Simulation summary

Task: estimate the DFT-HSE06 result for a neutral Nb vacancy (V_Nb) (site 1 of 3) in Nb5W3 (space group #123) (32-site supercell).
Answer: density of states N(E) averaged over approximately EF ± 0.4 eV 0.822 states/eV per atom

Task: estimate the BEEF-vdW result for a substitutional Al impurity at the B site (Al_B) (site 3 of 3) in Hf2B3 (space group #63) (substituted fraction x = 1/30).
Answer: density of states N(E) averaged over approximately EF ± 0.4 eV 0.290 states/eV per atom

Q: What does DFT-PBEsol give for VMoC (space group #29)?
A: The density of states N(E) averaged over approximately EF ± 0.4 eV is 0.557 states/eV per atom.

Task: estimate the DFT-HSE06 result for a substitutional W impurity at the vanadium site (W_V) in VRuGa (space group #107) (substituted fraction x = 1/9).
Answer: density of states N(E) averaged over approximately EF ± 0.4 eV 0.356 states/eV per atom

Q: What does DFT-r2SCAN give for TiW7 (space group P4/mmm)?
A: The density of states N(E) averaged over approximately EF ± 0.4 eV is 0.409 states/eV per atom.

Task: estimate the DFT-r2SCAN result for Nb2CoIr (space group #31).
Answer: density of states N(E) averaged over approximately EF ± 0.4 eV 0.687 states/eV per atom

Task: estimate the DFT-r2SCAN result for a substitutional Mn impurity at the Cu site (Mn_Cu) in Mg4AuCu (space group #97) (substituted fraction x = 1/4).
Answer: density of states N(E) averaged over approximately EF ± 0.4 eV 0.375 states/eV per atom, spin polarisation near the Fermi level -8.42 % and maximum local spin moment 4.023 Bohr magnetons

Q: What does HISS give for HfTaS2Se2 (space group #8)?
A: The density of states N(E) averaged over approximately EF ± 0.4 eV is 0.253 states/eV per atom.

Task: estimate the DFT-r2SCAN result for a neutral interstitial Ar atom (Ar_i) in Ba3Ga2Si2 (space group #71) (35-site supercell).
Answer: density of states N(E) averaged over approximately EF ± 0.4 eV 0.381 states/eV per atom

Task: estimate the DFT-PBEsol result for neutral Hf on the Pt site (Hf_Pt) in MgHfPtPd (space group #216) (32-site supercell).
Answer: density of states N(E) averaged over approximately EF ± 0.4 eV 0.627 states/eV per atom

Task: estimate the HSEsol result for a substitutional Hg impurity at the Al site (Hg_Al) (8-fold site) in MnIr2Al3 (space group #123) (substituted fraction x = 1/12).
Answer: density of states N(E) averaged over approximately EF ± 0.4 eV 0.266 states/eV per atom, spin polarisation near the Fermi level -46.28 %, net spin magnetisation per cell 13.69 Bohr magnetons and maximum local spin moment 3.686 Bohr magnetons

Q: What does rMS-RPBEl give for Sr2IrPt3Ge4 (space group #21)?
A: The density of states N(E) averaged over approximately EF ± 0.4 eV is 0.449 states/eV per atom.

Q: What does r2SCAN+D3(BJ) give for a substitutional Cl impurity at the S site (Cl_S) (site 3 of 3) in HfZrS3Te (space group #164) (substituted fraction x = 1/18)?
A: The density of states N(E) averaged over approximately EF ± 0.4 eV is 0.274 states/eV per atom.

Task: estimate the BEEF-vdW result for TiMn3Ir2Al2 (space group #115) (remark: doubtful).
Answer: density of states N(E) averaged over approximately EF ± 0.4 eV 0.554 states/eV per atom, spin polarisation near the Fermi level 79.51 % and maximum local spin moment 2.820 Bohr magnetons

Q: What does DFT-PBEsol give for Hf8C4N (space group R-3m) (remark: doubtful: the average over energy may be far from the value at the Fermi level itself, and can even change the other way)?
A: The density of states N(E) averaged over approximately EF ± 0.4 eV is 0.350 states/eV per atom.

Q: What does r2SCAN+SOC give for a substitutional Cu impurity at the Pd site (Cu_Pd) in Mg2YPd (space group #63) (substituted fraction x = 1/6)?
A: The density of states N(E) averaged over approximately EF ± 0.4 eV is 0.531 states/eV per atom.